- Si(O)(O)–Si dimer terminated by H2N (left) and H (right) at a strain of −0.5%: Quantum ESPRESSO (PBE, equivalent core) Si 2p core-level shift of the left atom 2.87 eV, ΔBE(Si 2p, right atom) 0.45 eV
- dimerized surface with H3C–Si–Si(O)–Cl units at an applied strain of −1%: r²SCAN ΔSCF with a full core hole Si 2p core-level shift of the left atom 0.17 eV, ΔBE(Si 2p, right atom) 1.29 eV
- +2% strained H2N-Si-O-Si(NH)-F surface dimer: VASP (PBE, half hole) Si 2p core-level shift of the left atom 1.43 eV, ΔBE(Si 2p, right atom) 1.98 eV
- H3CO–Si–Si(O)–PH2 dimers at +1% strain: VASP (PBE, initial state) Si 2p core-level shift of the left atom 0.35 eV
- H–Si–Si(O)–NH2 dimers at −0.5% strain: VASP (PBE, half hole) Si 2p core-level shift of the left atom 0.20 eV, ΔBE(Si 2p, right atom) 1.03 eV
- HO–Si–Si–NH2 surface dimer under −1% strain: Quantum ESPRESSO (PBE, equivalent core) Si 2p core-level shift of the left atom 0.95 eV, ΔBE(Si 2p, right atom) 0.64 eV
- H–Si–Si–NH2 surface dimer under +0.5% strain: VASP (PBE, initial state) Si 2p core-level shift of the left atom -0.01 eV, ΔBE(Si 2p, right atom) 0.32 eV
- HO–Si–NH–Si(O)–OCH3 dimer configuration (strain = +0.5%): VASP (PBE, half hole) Si 2p core-level shift of the left atom 1.45 eV, ΔBE(Si 2p, right atom) 1.87 eV
- HO–Si–Si–H dimer under −1% strain: Quantum ESPRESSO (PBE, equivalent core) Si 2p core-level shift of the left atom 0.97 eV, ΔBE(Si 2p, right atom) 0.21 eV
- HO–Si(O)–Si–F surface dimer: Quantum ESPRESSO (PBE, equivalent core) Si 2p core-level shift of the left atom 1.23 eV
- H–Si–Si–CCH surface dimer under −0.5% strain: r²SCAN ΔSCF with a full core hole Si 2p core-level shift of the left atom 0.24 eV, ΔBE(Si 2p, right atom) 0.52 eV